Simulation summary

| Crystal | Space group | Theory | Result |
|---|---|---|---|
| Ag2ZnSiTe4 | #121 | r2SCAN+rVV10 | one-dimensional rms displacement of Ag atoms at 298 K 0.179 Å; one-dimensional rms displacement of Zn atoms at 298 K 0.142 Å; one-dimensional rms displacement of Si atoms at 298 K 0.112 Å; one-dimensional rms displacement of Te atoms at 298 K 0.129 Å |
| ordered Sr0.25Ca0.75F2 | #221 | r2SCAN meta-GGA | one-dimensional rms displacement of Sr atoms at 298 K 0.077 Å; one-dimensional rms displacement of Ca atoms at 298 K 0.082 Å; one-dimensional rms displacement of F atoms at 298 K 0.097 Å |
| LiAuI4 | #14 | r2SCAN+rVV10 | one-dimensional rms displacement of Li atoms at 298 K 0.212 Å; one-dimensional rms displacement of Au atoms at 298 K 0.135 Å; one-dimensional rms displacement of I atoms at 298 K 0.155 Å |
| SrV2(P2O7)2 | #2 | r2SCAN+U | one-dimensional rms displacement of Sr atoms at 298 K 0.122 Å; one-dimensional rms displacement of V atoms at 298 K 0.068 Å; one-dimensional rms displacement of P atoms at 298 K 0.070 Å; one-dimensional rms displacement of O atoms at 298 K 0.097 Å |